SrAl2Si2 in No. 164, [0001] axis strained uniaxially by +1% / GGA-PBEsol / average transverse strain -0.173 %